First-principles data

We ran r²SCAN on Ag₇Cu (No. 166) (-1% (0001) biaxial strain) and found that its electronic DOS in a window of about ±0.2 eV centered on the Fermi energy is 0.256 states/eV per atom and its mean in-plane normal stress in the tension-positive convention is -1.905 GPa.
When Sb₂Ga₂Se₃Te₃ (No. 10) (under +3.6% shear between [010] and [100]) is calculated with rev-vdW-DF2, the electronic DOS in a window of about ±0.2 eV centered on the Fermi energy is 0.358 states/eV per atom, the E(ε) − E(0) is 2.774 meV/atom and the shear stress is 0.883 GPa.